Task: estimate the RPBE at r²SCAN's lattice result for Al on La's site next to a vacancy of La in hexagonal La2O3 (space group P-3m1) (charge -3, C1 but nearly Cs symmetry, local vibrational mode: the highest of 4) (remark: its lab check passed, but had no case like this).
Answer: mode frequency (harmonic) 674 cm⁻¹